Calculated properties

We ran r2SCAN+rVV10 on initially clean Ru(0001) after adsorption of 15.9 N atoms per nm² (0.76 nm² slab cell) (remark: a rebuilt layer, which a real surface needn't reach) and found that its avg. Bader partial charge, added N on 3 Ru is -0.87 e and its d(N-Ru), mean for added N bonded to 3 Ru is 1.917 Å.
We ran HSE06 hybrid DFT on ZrCo2Si2 (I4/mmm, No. 139) (remark: not checked against measurements; this method has a lower state, which isn't used) and found that its Sharvin conductance per unit area through the (001) plane is 0.696 ×10¹⁵ S/m², its Sharvin conductance per unit area through the (100) plane is 0.463 ×10¹⁵ S/m², its Sharvin conductance per unit area through the (110) plane is 0.442 ×10¹⁵ S/m², its Sharvin conductance per unit area through the (101) plane is 0.499 ×10¹⁵ S/m², its Sharvin conductance per unit area through the (111) plane is 0.472 ×10¹⁵ S/m² and its ballistic conductance per area, mean over all planes is 0.544 ×10¹⁵ S/m².
When the reaction of [Ni(NH3)5(H2O)]²⁺ with NH3 in water to give [Ni(NH3)6]²⁺ and H2O is calculated with PBE0-D3(BJ)/SMD//B3LYP-D4 with no outer waters (remark: the same calculation in ωB97M-V/SMD missed its lab check; the method's mean absolute error on like measurements is 8.8 log units), the log10 of the association constant at 25 °C is 2.3.
When Hg on In's site in bixbyite In2O3 (Ia-3) (in its lowest form at each charge) is calculated with DD-r2SCAN (remark: the supercell may bias an open shell's anisotropy; not checked against measurements), the minimum principal component of the elastic dipole tensor for q = 0 (positive = expansive) is 2.6 eV, the middle principal value of the elastic dipole tensor Pij at q = 0 (positive = expands the crystal) is 5.7 eV and the largest principal value of the elastic dipole tensor in charge state 0 (positive for lattice expansion) is 6.7 eV.